compound & space group & case & theory & remark & result \\
\hline
CaMgTi2O6 & R3 & Ag substituting for Mg, 1 in 4 & PBEsol+U & - & total spin magnetic moment of the cell 0.999 Bohr magnetons; largest on-site spin moment 0.400 Bohr magnetons \\
Mo3VSe7Te & Cm & freestanding sheet, thickness of 2 layers & DFT-LDA & - & D(E) averaged from about 0.2 eV below to about 0.2 eV above EF 0.484 states/eV per atom \\
In2Ga2AlSb5 & I-4m2 & (100) surface, 4.4 Å film & HSE06 hybrid DFT & - & calculated min. direct gap 1.445 eV \\
LiO8 & P-1 & Na substituting for Li, 1 in 4 & r²SCAN+D3(BJ) & - & unit-cell edge length a 4.046 angstrom; b 4.923 angstrom; unit-cell edge length c 4.984 angstrom; mean dopant-site bond length (CN = 6) 2.319 angstrom; atomic volume change ΔΩ/Ω0 5.545 % \\
Ti-Mo compound Ti4Mo & I4/m & (100) face, t_film = 7.2 Å & DFT (PBEsol) & - & electron work function 3.82 eV \\
nevskite (BiSe) & P-3m1 & cadmium substitutional on bismuth (site 2 of 3), substituted fraction x = 1/18 & optB86b-vdW & doubtful: it includes the strain energy of another functional's geometry & substitution energy -0.14 eV \\
Mn-Co compound MnCo5 & P4/mmm & (101) face, t_film = 7.1 Å & DFT-LDA & doubtful & D(E) averaged from about 0.2 eV below to about 0.2 eV above EF 1.424 states/eV per atom; near-EF spin polarization -27.48 %; largest on-site spin moment 1.741 Bohr magnetons \\
ZrMoN2 & R-3 & neutral Zr vacancy (site 2 of 2), 48-atom cell, from the pure elements & r2SCAN meta-GGA & - & formation energy 4.41 eV \\
Sr2CuGe2O7 & P-421m & (100) surface, 12.4 Å film & DFT (PBEsol) & - & net magnetization 0.08 Bohr magnetons per atom \\
Zr2Pt2GeSi & R3m & - & r2SCAN meta-GGA & - & elastic stiffness coefficient c44 62.50 GPa; Voigt-Reuss-Hill Poisson ratio ν_VRH 0.315; polycrystalline longitudinal elastic wave velocity vl 5.109 km/s; transverse elastic wave velocity in the polycrystal 2.656 km/s; Debye temperature (elastic) 330.1 K \\
RbBa2TaO5 (rubidium barium tantalum oxide) & Immm & - & DFT (PBEsol) & - & Debye temperature (elastic) 301.0 K \\
GeS & - & nitrogen substitutional on sulfur in a sheet, x_N = 11.1% & rMS-RPBEl & doubtful: a missing or small moment may come from starting with too little spin, or none & electron work function 5.82 eV \\